Computed values

crystal, symmetry, case, functional, remark, theoretical E_gap [eV], measured
NaPbRhH6, F-43m, -, DFT-r2SCAN, -, 2.07, -
trigonal GaAlSb2, No. 156, -, r2SCAN+SOC, -, 0.38, -
trigonal Sr3Ag2Zn2P4, No. 164, -, DFT-HSE06, -, 0.00, -
Sc6YGaN8, C2, -, DFT-HSE06, -, 1.35, -
cubic GaSb (gallium antimonide), No. 205, ε_biax = -0.8% in the (111) plane, MS1, -, 0.00, "unstrained GaSb (zincblende, F-43m): band gap 0.67 eV (300 K)"
orthorhombic Ba2Pd3As3, No. 71, -, HSE12s, -, 0.00, -
monoclinic Ga5Al3As8, No. 8, 8 GPa, PBE0@PBE, -, 2.44, -
monoclinic Ag2CdSiSSe3, No. 8, -, DFT-r2SCAN, -, 0.87, -
hexagonal Ba4Ta2O9, No. 176, [1-100] axis strained uniaxially by -1.2%, DFT-HSE06, -, 5.63, -
tetragonal Ca2Ag4Zn3Ga, No. 115, -, DFT-r2SCAN, -, 0.00, -
In4Ga3N6Sb, R3m, -, DFT (LDA), -, 0.00, -
monoclinic Ba2MnWO6 (barium manganese tungstate), No. 12, using the Sr2MnWO6 cell parameters, DFT-HSE06, doubtful, 2.04, -
rhombohedral Zr4Cr3C2N5, No. 160, -, DFT (LDA), -, 0.00, -
Nb7Ni6, R-3m, -1% uniaxial strain along [1-100], DFT-r2SCAN, -, 0.00, -
SnAs4Se7, P-3m1, -, r2SCAN0, -, 1.07, -
tetragonal MoAg4, No. 139, using the MoPt4 cell parameters, DFT-HSE06, -, 0.00, -